Calculated properties

| Formula | Space group | System | Theory | Remark | Result | experiment |
|---|---|---|---|---|---|---|
| VFePt2 | P4/mmm | - | SOGGA | doubtful | near-Fermi-level density of states (DOS, window half-width ≈ 0.4 eV) 0.853 states/eV per atom; DOS spin polarization near E_F -76.12 %; maximum site-projected spin moment 2.540 μB | - |
| Zr2CoSi (010) surface | Pmc21 | 15.9 Å thick layer | DFT-HSE06 | - | theoretical E_g 0.00 eV | - |
| Ba2Sr7 | P-3m1 | V_Sr^0 center (next to 3 Ba and 5 Sr), 36-atom supercell, Ba-rich conditions | DFT-PBEsol | - | defect formation enthalpy ΔH_f 0.96 eV | - |
| Ag5In2Sn2 (001) surface | P-1 | 11.2 Å thick layer | HISS | - | theoretical E_g 0.00 eV | - |
| In2AlAs2Sb | Cm | - | DFT-r2SCAN | - | theoretical E_g 0.49 eV | - |
| V2Nb2C3Si | P3m1 | - | PET-OMat-S (machine-learned potential) | - | E_form -0.51 eV/atom | - |
| BaSr4Ca (110) surface | P4/mmm | 6.7 Å thick layer | DFT-HSE06 | doubtful: the cells may differ in a second way, such as a distortion that only some of them made, so their differences needn't come from the stated change | near-Fermi-level density of states (DOS, window half-width ≈ 0.2 eV) 1.068 states/eV per atom | - |
| corundum-type Ga2O3 | - | - | DFT-r2SCAN | - | E_form -2.10 eV/atom | Ga2O3 (C2/m): formation enthalpy -1080 kJ/mol (298 K) |
| Na4In4As3P | P1 | - | r²SCAN+D3(BJ) | - | theoretical E_g 0.59 eV | - |
| CaRuO3 | - | (001) film, about 8 Å thick | DFT-PBEsol | doubtful | magnetic moment 0.21 μ_B/atom | - |
| CsCrTe2 | C2/m | - | B3LYP | - | theoretical E_g 1.31 eV | - |
| MgCdSeTe | Cc | (010) surface, 13.2 Å film | TM | doubtful: it includes the strain energy of another functional's geometry | surface energy σ 0.37 J/m2 | - |
| Al2S2Se | C2/m | - | rev-vdW-DF2 | - | E_form -1.07 eV/atom | - |
| CuTa2O6 | P-1 | - | PET-OMat-S (machine-learned potential) | - | G_VRH 54.74 GPa; Young's modulus (Voigt–Reuss–Hill average) 139.7 GPa; frequency of the highest optical mode at Γ in the computed cell 830.8 cm^-1; Poisson's ratio (Hill) 0.276; polycrystalline longitudinal sound velocity 4.866 km/s; polycrystalline transverse sound velocity 2.705 km/s | - |
| rock-salt LaTe | Fm-3m | - | DFT (LDA) | - | theoretical E_g 0.00 eV | band gap 0 eV (NaCl type, a metal, no gap) |
| La4InGa3 | R-3m | (11-20) surface, 10.6 Å film | DFT-HSE06 | doubtful: the cells may differ in a second way, such as a distortion that only some of them made, so their differences needn't come from the stated change | E_vac − E_F 2.86 eV | - |
| Zr4CoPd | P4/mcc | neutral Co-on-Pd antisite, 24-atom cell, from the pure elements | optPBE-vdW | doubtful: it includes the strain energy of another functional's geometry | defect formation enthalpy ΔH_f 0.75 eV | - |
| MgZn2Se3 | I-4m2 | V_Mg^0 center, 30-atom simulation cell | DFT-PBEsol | doubtful: the moment doesn't fit the electron count, so bands are partly filled on this k-mesh | net spin magnetic moment per cell 1.557 μB; maximum site-projected spin moment 0.166 μB | - |
| La3IrPt | C2/m | (110) surface, 8.2 Å film | optB88-vdW | doubtful: it includes the strain energy of another functional's geometry | surface energy σ 1.26 J/m2 | - |
| Sc2Te3 (11-20) surface | R-3 | 10.6 Å thick layer | HSEsol | - | conduction band minimum below the vacuum level 4.74 eV | - |
| RuCu4Al5 | Cm | V_Cu^0 center (next to 6 Al, 3 Cu and 1 Ru), pure-element reservoirs, 30-atom supercell | DFT-r2SCAN | - | defect formation enthalpy ΔH_f 1.52 eV | - |
| CuGePS | R3m | Ga_Ge center, 1 of 13 replaced | DFT-PBEsol | - | near-Fermi-level density of states (DOS, window half-width ≈ 0.4 eV) 0.156 states/eV per atom | - |
| Si-III | - | Ru_Si center, 1 of 64 replaced | DFT-r2SCAN | - | energy of substitution 0.25 eV | - |
| Ti3Zn2O | P4132 | - | PET-MAD-S 1.6 (machine-learned potential) | - | cell volume per atom 13.0 Å3/atom | - |
| CdInPSe | - | (11-20) thin film, thickness ≈ 8 Å, indices referred to the ordered cell | optB86b-vdW | - | theoretical E_g 1.30 eV | - |
| Ta5W4Cu | P4/mmm | - | DFT-r2SCAN | - | lattice parameter along the a axis 3.234 angstrom; unit-cell parameter c 15.74 angstrom; volumetric mass density 17.18 g/cm³; ⟨d_NN⟩ 2.768 angstrom; minimum nearest-neighbour distance 2.731 angstrom | - |
| sulphotsumoite (Bi3Te2S) | - | Ru_Bi center (next to 3 S), 1 of 18 replaced | BEEF-vdW | doubtful | energy of substitution 1.23 eV | - |
| HC2N3 | Cmc21 | (110) surface, 3.9 Å film | DFT (LDA) | - | conduction band minimum below the vacuum level 4.07 eV | - |
| NbNi2Si2 (100) surface | I4/mmm | 7.2 Å thick layer | DFT-PBEsol | - | near-Fermi-level density of states (DOS, window half-width ≈ 0.2 eV) 0.807 states/eV per atom | - |
| HfNbTi2C4 | P-1 | - | r²SCAN+SOC | - | near-Fermi-level density of states (DOS, window half-width ≈ 0.4 eV) 0.222 states/eV per atom | - |
| CaScAu4Al2 | R-3m | Ga_Al center, 1 of 8 replaced | r²SCAN+D3(BJ) | - | energy of substitution 0.24 eV | - |
| Mg4Pd6SnPb | C2/m | - | DFT-HSE06 | - | cell volume per atom 16.8 Å3/atom | - |